compound; space group; system; functional; remark; result
ThCl4; I41/amd; -; TASK; -; theoretical energy band gap 4.6 eV
hexagonal metallic rhodium (Rh); P63/mmc, No. 194; +1% biaxial strain in the (0001) plane; HSE06; -; "D(E) averaged from about 0.2 eV below to about 0.2 eV above E_F 1.120 states/eV per atom; Fermi-surface average of v_F 4.636 10⁵ m/s"
SnGe4; Imma; -1.2% biaxial strain in the (100) plane; r2SCAN+rVV10; -; volume per atom 24 Å3/atom
SrCd5O6; C2/m; -; HSE06; -; average distance from Cd to its 6 nearest neighbors 2.372 Å
trigonal Ir3Si2; P-3m1, No. 164; -; r2SCAN; -; "basal-plane resistivity due to electron-phonon scattering at 300 K 3.528 μΩ·cm; c-axis ρ_e-ph at 300 K 5.081 μΩ·cm; λ_ep 0.170; mean free path of electrons at 300 K 34.79 nm"
rhombohedral vanadium(IV) sulfide (VS2); R-3m, No. 166; on the lattice of NbS2; rVV10; -; net spin moment 0.3 Bohr magnetons per atom
monoclinic CaTlInBr3Cl; Cm, No. 8; -; evGW0@r2SCAN; -; theoretical energy band gap 4.8 eV
ScZrN2; P4/mmm; -1.5% uniaxial strain along [110], other dimensions held; AM05; -; "D(E) averaged from about 0.2 eV below to about 0.2 eV above E_F 0.219 states/eV per atom; Fermi-surface average of v_F 8.823 10⁵ m/s"
rhombohedral Ga3Al2P2Sb3; R3m, No. 160; -; LDA; -; D(E) averaged from about 0.2 eV below to about 0.2 eV above E_F 0.031 states/eV per atom
BaIn2Ga2; I4/mmm; -; PBEsol; -; theoretical energy band gap 0.0 eV
tetragonal Mg6InAl; P4/mmm, No. 123; -; PBEsol; -; volume per atom 21 Å3/atom
rhombohedral aluminium sulphide (Al2S3); R-3c, No. 167; at 4 GPa; PET-MAD-S 1.6 (machine-learned potential); without LO-TO splitting; highest optical phonon frequency at Γ 442 cm^-1
orthorhombic cobalt(II) metasilicate (CoSiO3); Pmma, No. 51; -; LDA; doubtful: it includes the strain energy of another functional's geometry; formation energy -2.0 eV/atom
tetragonal SrTi2C2; I4/mmm, No. 139; -; r2SCAN; -; theoretical energy band gap 0.0 eV
Nb2PtPd3; Pmm2; -; HSE06; -; volume per atom 15 Å3/atom
orthorhombic MoNiGa; Imma, No. 74; -; r2SCAN+rVV10; -; formation energy -0.3 eV/atom
trigonal Cd3ZnSe3Te; P3m1, No. 156; -; r2SCAN-L; -; electron effective mass m* 0.10 m₀
tetragonal CuScSiTe4; I-4, No. 82; -; HSE06; -; electron effective mass m* 0.80 m₀
orthorhombic Li5NCl2; Immm, No. 71; -; PET-OMAD-S (machine-learned potential); -; formation energy -1.2 eV/atom
monoclinic CoNiTe4; P21/c, No. 14; -; PBEsol; -; formation energy -0.2 eV/atom
monoclinic Sn3Ge5; Cm, No. 8; +3% biaxial strain in the (001) plane; r2SCAN; -; "distance from Ge to its farthest first-shell neighbor 2.761 Å; strain along the (001) plane normal -1.916 %"
monoclinic CaH4O2Br2; C2/m, No. 12; -; B3LYP; without LO-TO splitting; highest optical phonon frequency at Γ 3647 cm^-1
hexagonal ZrAuZn4; P6/mmm, No. 191; +0.8% biaxial strain in the (11-20) plane; PET-MAD-S 1.6 (machine-learned potential); -; min. optical phonon freq. at Γ (imag. as negative) 66.29 cm^-1
Nb7Pt; I4/mmm; on the lattice of V7Pt; HSE06; -; theoretical energy band gap 0.0 eV
trigonal RbLiSnCl6; P312, No. 149; at 2 GPa; r2SCAN; -; ΔV/V_0 -10.06 %
Y2ZrO5; Cmcm; -; r2SCAN; -; "mass density 5.156 g/cc; ⟨d_NN⟩ 2.169 Å; a 15.46 Å; length of lattice vector b 5.313 Å; c-axis lattice parameter 5.473 Å; average of the 6 shortest interatomic distances from the Y site 2.254 Å"
tetragonal diiron carbide (Fe2C); I4/mcm, No. 140; -; r2SCAN+rVV10; -; volume per atom 9 Å3/atom
Sr2GeAl7; P-4m2; -; SevenNet-0 (machine-learned potential); -; formation energy -0.3 eV/atom
rhombohedral GdPb3; R-3m, No. 166; -; PBEsol; -; "a 6.797 Å; c-axis lattice parameter 8.364 Å; mass density 11.59 g/cc; ⟨d_NN⟩ 3.399 Å; average distance from Gd to its 12 nearest neighbors 3.404 Å"
orthorhombic SrYLiSe3; Cmcm, No. 63; -; PBEsol; -; "⟨ε_∞⟩ 6.621; long-wavelength index of refraction (isotropic average) 2.573"
monoclinic CoInSi; P21/m, No. 11; +1% biaxial strain in the (010) plane; PBEsol; -; "D(E) averaged from about 0.2 eV below to about 0.2 eV above E_F 0.540 states/eV per atom; E_strained − E_unstrained 2.094 meV per atom; average in-plane stress (σ_xx + σ_yy)/2 (tensile > 0) 2.171 GPa"
trigonal IrCu3Ag2; P-3m1, No. 164; -; PBEsol; -; formation energy 0.1 eV/atom